Within r²SCAN+rVV10, Ce4Sb3 in I-43d is found to have a slope of ln(magnetic moment) vs. ln(volume) of 0.30 and a bulk modulus of 58.0 GPa.
Within r²SCAN, RbInSiO4 in P31c is found to have an energy above the ground-state hull of 51 meV atom⁻¹, an atomization energy per atom of 5.10 eV per atom and a density ρ of 4.03 g/cc.
Within r²SCAN, Sr3Ta2O8 in R-3m is found to have an avg. Bader vol. (Sr) of 17.2 Å³, an avg. Bader vol. (Ta) of 11.4 Å³ and an avg. Bader vol. (O) of 16.2 Å³.
hexagonal epsilon-NbN was studied in r²SCAN, where its 4d-projected electron count per Nb site in the occupied bands equals 3.5, its EF-referenced center of mass of the occupied Nb 4d partial DOS equals -3.82 eV, its 2p-projected electron count per N site in the occupied bands equals 4.1 and its EF-referenced center of mass of the occupied N 2p partial DOS equals -5.48 eV.
Within r²SCAN+rVV10, KInSiSe2S in C2/m is found to have a 3p-projected electron count per K site in the occupied bands of 6.0, a DOS-weighted average of E − E_VBM over occupied K 3p states of -14.17 eV, a 5s-projected electron count per In site in the occupied bands of 1.8, a DOS-weighted average of E − E_VBM over occupied In 5s states of -3.07 eV, a 5p-projected electron count per In site in the occupied bands of 1.1 and a 3p-projected electron count per Si site in the occupied bands of 2.2.
Sr4Pd5ZnP6 in Immm was studied in r²SCAN, where its unscreened free-carrier plasma energy ħω_p equals 2.96 eV, its smallest principal value of unscreened ħω_p equals 2.30 eV, its lowest plasmon energy equals 14.88 eV, its solar energy absorption of an opaque layer equals 56 %, its luminous transmittance of a 10 nm thick film equals 40 % and its hyperbolic bandwidth equals 0.00 eV.
Within r²SCAN shifted to the HSE06 gap+SOC, K3AlBi2 in Ibam is found to have a static index of refraction (electronic only) of 3.07, a high-frequency dielectric constant of 9.45, a 589 nm refractive index of 3.24, an optical birefringence (λ → ∞) of 0.289, a birefringence Δn at 589 nm of 0.804 and a photon energy at which the direct absorption coefficient reaches 1 μm⁻¹ of 0.73 eV.
Ba2Zn4Al3Sn in P-4m2 was studied in r²SCAN, where its 450 nm reflectance equals 58 %, its 550 nm reflectance equals 53 %, its 633 nm reflectance equals 57 % and its 650 nm reflectance equals 57 %.
Ba6BiAs2Br3 in C2/m was studied in r²SCAN+rVV10, where its EFG tensor eigenvalue Vzz for Bi equals 13.1 ×10²¹ V/m², its Bi-site field-gradient asymmetry parameter equals 0.26, its magnitude of the Bi quadrupole coupling constant equals 134 MHz, its highest nuclear quadrupole resonance frequency of bismuth equals 22.2 MHz, its EFG tensor eigenvalue Vzz for As equals 3.21 ×10²¹ V/m² and its As-site field-gradient asymmetry parameter equals 0.23.
The 119Sn Mössbauer parameters of RbSnSbTe3 in P2_1/m was studied in r²SCAN+rVV10, where its Sn Mössbauer isomer shift with respect to CaSnO3 or SnO2 equals 2.81 mm/s, its nuclear quadrupole splitting of Sn equals 0.80 mm/s, its EFG tensor eigenvalue Vzz for Sn equals -9.66 ×10²¹ V/m² and its Sn-site field-gradient asymmetry parameter equals 0.04.
Mg2RhIn3 in P6_3/mmc was studied in r²SCAN, where its EFG tensor eigenvalue Vzz for Mg equals -0.02 ×10²¹ V/m², its EFG tensor eigenvalue Vzz for In equals -10.8 ×10²¹ V/m², its In-site field-gradient asymmetry parameter equals 0.86, its magnitude of the In quadrupole coupling constant equals 202 MHz and its highest nuclear quadrupole resonance frequency of indium equals 31.5 MHz.
Within r²SCAN, PrCuIn in P-62m is found to have a 5p-projected electron count per In site in the occupied bands of 2.4 and an EF-referenced center of mass of the occupied In 5p partial DOS of -2.16 eV.
Zr3Pt in Pm-3n was studied in r²SCAN, where its density of states at the Fermi level equals 1.21 per eV per atom.
MnUO4 in Imma was studied in r²SCAN+U, where its average partial charge on manganese by Bader partitioning equals 1.63 e, its average partial charge on uranium by Bader partitioning equals 3.01 e and its average partial charge on oxygen by Bader partitioning equals -1.16 e.
Within r²SCAN+U, MgAlVO4 in Imma is found to have a band gap pressure coefficient of -5.7 meV/GPa, a calculated ∂Eg/∂(ln V) of 1.14 eV, a calculated direct-gap volume deformation potential aV of 0.86 eV, a slope of ln(magnetic moment) vs. ln(volume) of 0.26 and a bulk modulus of 201 GPa.
Pb3Ti2O7 in I4/mmm was studied in r²SCAN, where its 6s-projected electron count per Pb site in the occupied bands equals 1.9, its DOS-weighted average of E − E_VBM over occupied Pb 6s states equals -5.99 eV, its 6p-projected electron count per Pb site in the occupied bands equals 0.9, its DOS-weighted average of E − E_VBM over occupied Pb 6p states equals -3.58 eV, its 3d-projected electron count per Ti site in the occupied bands equals 1.9 and its DOS-weighted average of E − E_VBM over occupied Ti 3d states equals -3.75 eV.